Calculated properties

Formula	Symmetry	Theory	net magnetization [μB per atom]
ilmenite-type KSbO3	-	r2SCANh	0.00
Tl2SiS3	C2/m, monoclinic	r2SCANh	0.00
NaYAsBr	P4/mmm, tetragonal	DFT (r2SCAN)	0.00
Rb2Na9LiO6	P-4m2	DFT (r2SCAN)	0.00
MgAl3SiAs5	C2221, orthorhombic	DFT (r2SCAN)	0.00
CsMoO2F3	Imma	DFT (r2SCAN)	0.00
KTe3	Cmcm, orthorhombic	rev-vdW-DF2	0.00
MoCoNi	Pnma, orthorhombic	DFT (PBEsol)	0.00